RhSi (Pnma), La migration by the vacancy mechanism, on Si's site, paired with a vacancy of Si, axes b < a < c, rich limits set by the pure elements or spontaneous vacancies, ignoring other compounds by PBEsol on r2SCAN geometries (remark: the same calculation in r2SCAN missed its lab check; may not be converged with the cell's size; diffusion in real samples may be far faster) → activation energy of diffusion with equilibrium vacancies (Rh-rich) 1.76 eV, activation energy of diffusion with equilibrium vacancies (Si-rich) 3.53 eV
Sc-Al compound ScAl (Pm3̄m, no. 221), Ge diffusion by exchange with a vacancy, on Al's site, paired with a vacancy of Al, rich limits set by the pure elements or spontaneous vacancies, ignoring other compounds by optB86b-vdW on r2SCAN geometries (remark: the same calculation in r2SCAN missed its lab check; the whole cell distorts, so it may depend on the cell's size; an upper bound; diffusion in real samples may be far faster) → activation energy of diffusion with equilibrium vacancies (Sc-rich) 2.74 eV, activation energy of diffusion with equilibrium vacancies (Al-rich) 3.69 eV
titanium diboride (TiB₂) (P6/mmm, no. 191), Zr diffusion by exchange with a vacancy, on Ti's site, paired with a vacancy of Ti, rich limits set by the pure elements or spontaneous vacancies, ignoring other compounds by DFT-r2SCAN (remark: this method missed its lab check; may not be converged with the cell's size; diffusion in real samples may be far faster) → activation energy of diffusion with equilibrium vacancies (Ti-rich) 11.53 eV, activation energy of diffusion with equilibrium vacancies (B-rich) 8.17 eV
zirconium nitride (ZrN) (Fm3̄m, no. 225), Cd diffusion by exchange with a vacancy, on Zr's site, paired with a vacancy of Zr, rich limits set by the pure elements or spontaneous vacancies, ignoring other compounds by DFT-r2SCAN (remark: this method missed its lab check; diffusion in real samples may be far faster) → activation energy of diffusion with equilibrium vacancies (Zr-rich) 6.21 eV, activation energy of diffusion with equilibrium vacancies (N-rich) 3.99 eV
vanadium aluminum carbide (V₂AlC) (P6₃/mmc, no. 194), Cd diffusion by exchange with a vacancy, on Al's site, paired with a vacancy of Al by PBEsol on r2SCAN geometries (remark: the same calculation in r2SCAN missed its lab check; diffusion in real samples may be far faster) → activation energy of diffusion with equilibrium vacancies (against bulk Al) 3.71 eV
tantalum (Ta) (Im3̄m, no. 229), Cd diffusion by exchange with a vacancy, on Ta's site, paired with a vacancy of Ta by optB86b-vdW on r2SCAN geometries (remark: the same calculation in r2SCAN missed its lab check on differences between solutes) → activation energy of diffusion with equilibrium vacancies 3.80 eV, activation energy of diffusion at a fixed vacancy concentration 0.62 eV
Nb4N3 (I4/mmm), Ag migration by the vacancy mechanism, on Nb's site, paired with a vacancy of Nb, rich limits set by the pure elements or spontaneous vacancies, ignoring other compounds by PBEsol on r2SCAN geometries (remark: the same calculation in r2SCAN missed its lab check; diffusion in real samples may be far faster) → activation energy of diffusion with equilibrium vacancies (Nb-rich) 5.38 eV, activation energy of diffusion with equilibrium vacancies (N-rich) 3.35 eV
ruthenium aluminide (RuAl) (Pm3̄m, no. 221), K diffusion by exchange with a vacancy, on Al's site, paired with a vacancy of Al, rich limits set by the pure elements or spontaneous vacancies, ignoring other compounds by RPBE on r2SCAN geometries (remark: the same calculation in r2SCAN missed its lab check; a structure wasn't relaxed in its final electronic state; a lower path may be missing; the vacancy wasn't relaxed in its final electronic state; diffusion in real samples may be far faster) → activation energy of diffusion with equilibrium vacancies (Ru-rich) 3.91 eV, activation energy of diffusion with equilibrium vacancies (Al-rich) 5.18 eV